First-principles data

low-density amorphous structure of InGaZnO4 at 4.75 grams per cubic centimetre, Ga atom (with a share of the trapped electrons; neighbours O at 1.77, 1.83 and 1.84 Å; nearest metal Zn at 2.75 Å; 1.71 Å from the defect) at an O vacancy (charge 0; the missing O was bonded to 1 In, 1 Ga and 1 Zn; nearest metals In at 1.6 Å, Ga at 1.7 Å, Zn at 1.8 Å, In at 3.7 Å and Zn at 4.0 Å); r²SCAN ΔSCF (remark: not checked against measurements; a learned potential made the glass); core-level Ga 2p binding-energy shift (relative to its element's mean in the defect-free film): -0.34 eV
a-Ga2O3, O atom (bonded to 3 Ga; 2.48 Å from the defect) at interstitial H (charge -1; as a hydroxyl; nearest metals Ga at 2.4 Å, Ga at 2.5 Å, Ga at 2.5 Å, Ga at 2.6 Å and Ga at 2.9 Å); r2SCAN meta-GGA (remark: such values missed their lab check; a learned potential made the glass; metals trap two of the electrons, and in HSE06 such forms are almost never as stable as charge +1; the sign means little, as η is near 1); quadrupole coupling C_Q of ¹⁷O: -4.08 MHz; field-gradient asymmetry η: 0.98
half-Heusler MgNiBi, at the r2SCAN equilibrium geometry; HSE06 + Boltzmann transport with a constant mean free path (remark: not checked against measurements); transverse orbital magnetoresistance Δρ/ρ (averaged over three axes, with field times mean free path at 100 T nm): 0.80 %; transverse orbital magnetoresistance Δρ/ρ (averaged over three axes, with field times mean free path at 1000 T nm): 20 %; longitudinal orbital magnetoresistance Δρ/ρ (averaged over three axes, with field times mean free path at 100 T nm): 1.0 %; longitudinal orbital magnetoresistance Δρ/ρ (averaged over three axes, with field times mean free path at 1000 T nm): 19 %
conversion of Si(NH2)3(OSiF3) and H2O to Si(OH)(NH2)3 and SiF3(OH) in an aqueous medium, un-ionized molecules at 1 M in pure water, without explicit solvation; LC-ωPBE-D3(BJ)/SMD//B3LYP-D4 (remark: checked against only a few measurements); Gibbs energy of reaction at 25 °C: 12.5 kJ/mol
face-centered cubic Rh(111) with one adsorbed F atom in each surface cell, slab cell with in-plane area A = 100 Å^2; r2SCAN meta-GGA; mean Rh-F bond length between added atoms and the substrate: 2.23 Å
AlHCl* → AlH* + Cl* on the Al-terminated RuAl(100) surface; optB88-vdW//rev-vdW-DF2 (remark: this method puts whole depositions too far uphill); reaction energy (each species adsorbed separately): 0.14 eV
amorphous In-Ga oxide (In:Ga = 1:2), O atom (bonded to 2 In and 1 Ga; 2.55 Å from the defect) at interstitial H (charge -1; as H on metal; nearest metals Ga at 1.5 Å, Ga at 2.1 Å, In at 2.8 Å, Ga at 2.8 Å and In at 2.9 Å); LAK on r²SCAN geometries (remark: such values missed their lab check; a learned potential made the glass; usually not the lowest form at this charge); quadrupole coupling C_Q of ¹⁷O: 4.99 MHz
monoclinic (P21/c) Hf0.5Zr0.5O2 with Al on 12.5% of the cation sites and Ta on 12.5% of the cation sites, stress-free, one quasi-random Hf12Zr12Al4Ta4O64 cell; r2SCAN meta-GGA (remark: not checked against measurements); mean optical permittivity: 4.66
cubic Ag (space group Fm-3m), free-standing (111) nanofilm (thickness 4.03 nm), 17 ML, T = 300 K, I ∥ [10-1]; PBEsol on rescaled r²SCAN geometries (remark: not checked against measurements); ballistic conductance per width: 46.8 G₀/nm; ballistic conductance per cross-sectional area: 0.911 ×10¹⁵ S/m²; ratio to the bulk's ballistic conductance per area: 0.985; ratio to the bulk's conductivity (at the same constant relaxation time): 0.934
cleavage of the Si–O bond by aqueous OH⁻ in the Si(OH)3-OSi(OH)3 cluster model of SiO2, 1 further explicit water, etchant at 1 mol/L, associative path; r²SCAN-D4/SMD//B3LYP-D4 (remark: this method missed its lab check; the change with temperature is unreliable; with so few waters the separated reactants lie too high, so the etchant seems too reactive); log10 of the Eyring rate per bond in s⁻¹ (80 °C, 1 mol/L of etchant): 4.7
bixbyite In2O3 (space group Ia-3), indium site of C2 point symmetry; r2SCAN meta-GGA; on-site force constant of In (softest direction): 12.9 eV/Å²; on-site force constant of In (intermediate direction): 16.6 eV/Å²; on-site force constant of In (stiffest direction): 19.3 eV/Å²
gas-phase reaction In(NCO)3 → In(NCO)2 + NCO; PBE0-D3(BJ) (remark: not checked against measurements); bond dissociation enthalpy at 298 K: 334.1 kJ/mol; reaction entropy at 298 K and 1 bar: 164 J/(mol K)